First-principles data

Task: estimate the PBEsol result for rock-salt BaO [Fm-3m].
Answer: mean atomic volume 21 Å³/atom

Q: What does PET-OMat-S (machine-learned potential) give for VNiSi [Pnma, no. 62] ((010) plane strained biaxially by -3%)?
A: The mean atomic volume is 12 Å³/atom.

Task: estimate the r2SCAN result for HfSnMo2O10 [P-1, no. 2].
Answer: ρ_calc 4.832 g/cc, mean nearest-neighbour distance 1.813 Å, a 5.754 Å, lattice constant b 5.782 Å, cell parameter along the c axis 7.638 Å and average Sn-site bond length (6 nearest neighbors) 2.072 Å

Task: estimate the MS1 result for HfCo2NiGe2 [P-4m2] (on the lattice of HfPd2NiGe2).
Answer: magnetic moment per atom 0.4 μB per atom

Q: What does r2SCAN give for Sc6Zn5Si [Cmmm] (remark: doubtful: the average over energy may be far from the value at the Fermi level itself, and can even change the other way)?
A: The density of states N(E) averaged over approximately EF ± 0.4 eV is 0.635 states/eV per atom.

Task: estimate the r2SCAN result for AlB2-type ZrB2.
Answer: density of states N(E) averaged over approximately EF ± 0.2 eV 0.104 states/eV per atom

Q: What does TPSS give for PtGe [P6_3/mmc, no. 194]?
A: The density of states N(E) averaged over approximately EF ± 0.2 eV is 0.435 states/eV per atom and the mean Fermi speed is 8.498 10⁵ m/s.

Task: estimate the PBEsol result for MnPdP [Pmmn] (spins up-up-down-down).
Answer: magnetic moment per atom 0.0 μB per atom

Task: estimate the evGW0@r2SCAN result for MgPb3Se4 [P-43m, no. 215].
Answer: calculated minimum direct band gap 1.612 eV

Q: What does PBEsol give for SnGe2SiO8 [P-4, no. 81] (remark: doubtful)?
A: The hole effective mass mh* harmonically averaged over directions is 4.211 m0.

Task: estimate the rVV10 result for C12H6N2O2S [P21/c] (remark: doubtful: the result may have an error that comes from the set-up or the analysis).
Answer: hole effective mass mh* harmonically averaged over directions 3.196 m0

Task: estimate the r2SCAN+D3(BJ) result for ZrTe2 [P63mc] (+2.4% uniaxial strain along [11-20]).
Answer: density of states N(E) averaged over approximately EF ± 0.2 eV 0.229 states/eV per atom, elastic strain energy 3.725 meV/atom and longitudinal stress in uniaxial tension (+) or compression (−) 1.598 GPa